Simulation summary

Task: estimate the r²SCAN molecular dynamics result for the recoil ejection of GaH from the surface of GaN(0001), with H on three in four of the top Ga atoms (kick along the outward normal to the group GaH as a whole, which has 3 Ga-N bonds to the surface and whose Ga lies 1.55 Å below the highest atom, 1.05 nm² cell at 0 K, one trajectory after a recoil of 9.915 eV).
Answer: sphere-integrated magnetic moment on the GaH fragment after 10.3 fs 0.00 Bohr magnetons, sphere-integrated magnetic moment on the GaH fragment after 22.3 fs 0.00 Bohr magnetons, sphere-integrated magnetic moment on the GaH fragment after 35.8 fs 0.00 Bohr magnetons, sphere-integrated magnetic moment on the GaH fragment after 58.3 fs 0.40 Bohr magnetons and sphere-integrated magnetic moment on the GaH fragment after 97.3 fs 0.30 Bohr magnetons